DFT results

With HSE06 on r2SCAN+rVV10 geometries, we obtain for polar o-ZrO2 with 6.25% of the cations replaced by Lu and 1.56% of the O sites left vacant as compensation ((111) thin film, in-plane biaxial strain +2%, one Zr30Lu2O63 quasirandom supercell, homogeneous ferroelectric switching with the path passing through the tetragonal polymorph) (remark: the tetragonal structure is distorted) a calculated band gap (at the transition state) of 5.23 eV.
Calculations on Ce-doped polar orthorhombic HfO2 (Pca2₁) with Ce on 12.5% of cation sites ((001) layer biaxially strained by -2%, one Hf28Ce4O64 quasirandom cell, no configurational averaging) with HSE06 on r2SCAN+rVV10 geometries (remark: not checked against measurements) yield a calculated band gap (counting any defect levels) of 4.02 eV.
With HSE06 on r2SCAN+rVV10 geometries, we obtain for polar orthorhombic (Pca21) ZrO2 with Y on 9.38% of the cation sites and V on 9.38% of the cation sites (stress-free, one quasi-random Zr26Y3V3O64 cell) (remark: not checked against measurements; the polar phase is strongly distorted) a calculated band gap (counting any defect levels) of 3.53 eV.
With HSE06 on r2SCAN+rVV10 geometries, we obtain for Ti-doped polar orthorhombic HfO2 (Pca2₁) with Ti on 6.25% of cation sites ((001) film, +1% biaxial strain, Hf30Ti2O64 SQS cell, homogeneous polarization switching with polar and spacer layers interchanged) a calculated band gap (at the transition state) of 4.54 eV.
With HSE06 on r2SCAN+rVV10 geometries, we obtain for tetragonal (P42/nmc) Hf0.5Zr0.5O2 with K on 6.25% of the cation sites and compensating vacancies on 4.69% of the O sites (stress-free, one quasi-random Hf15Zr15K2O61 cell) (remark: not checked against measurements; the tetragonal cell is distorted, and is tetragonal only on average) a calculated band gap (counting any defect levels) of 5.69 eV.
Calculations on rutile TiO2 with 2 La for Ti and 2 interstitial Li in 8 formula units (lowest arrangement found, stress-free, space group P1) with PBEsol (remark: not checked against measurements; the rutile cell is partly reconstructed) yield a calculated band gap of 3.00 eV.
Calculations on polar orthorhombic (Pca21) HfO2 with La on 6.25% of the cation sites and Ta on 6.25% of the cation sites ((001) film at +2% biaxial strain, one quasi-random Hf28La2Ta2O64 cell, uniform polarization reversal with oxygen crossing the cation planes, through Pbcm) with HSE06 on r2SCAN+rVV10 geometries yield a calculated band gap (at the transition state) of 5.04 eV.
With HSE06 on r2SCAN+rVV10 geometries, we obtain for antipolar o-HfO2 (Pbca) with 3.12% Be cation substitution compensated by 1.56% vacancies on the O sublattice (in-plane cell vectors of the polar phase's (111) plane scaled by +2% biaxial strain, own orientation of lowest energy, one special quasi-random Hf31BeO63 cell) (remark: not checked against measurements) a calculated band gap (counting any defect levels) of 5.39 eV.
Calculations on polar o-Hf0.5Zr0.5O2 with 6.25% of the cations replaced by Sr and 3.12% of the O sites left vacant as compensation ((001)-oriented film at -2% epitaxial strain, biaxial, one Hf15Zr15Sr2O62 special quasirandom structure, uniform switching through the Pbcm phase, oxygen ions passing through the cation planes) with HSE06 on r2SCAN+rVV10 geometries yield a calculated band gap (at the transition state) of 4.89 eV.
Calculations on wurtzite ZnO with Be on 25% of the cation sites ((0001) film at +3% biaxial strain, one quasi-random Zn36Be12O48 cell, lowest unconstrained path found for polarization reversal in 48 formula units) with HSE06 on r2SCAN+rVV10 geometries yield a calculated band gap (at the transition state) of 3.30 eV.
Calculations on wurtzite Al0.67Sc0.33N co-doped with Ca (8.33% of cation sites) and Si (8.33% of cation sites) (stress-free, single Al24Sc16Si4Ca4N48 special quasirandom structure, lowest-barrier path found without constraints for polarization reversal in 48 formula units) with HSE06 on r2SCAN+rVV10 geometries yield a calculated band gap (at the transition state) of 3.55 eV.
With HSE06, we obtain for polar o-ZrO2 with 18.8% of the cations replaced by Tb and 4.69% of the O sites left vacant as compensation (fully relaxed, single Zr26Tb6O61 SQS) (remark: not checked against measurements; the polar phase is strongly distorted; a more distorted form of the stress-free polar phase is lower; 4f levels left out) a calculated band gap (counting any defect levels) of 5.02 eV.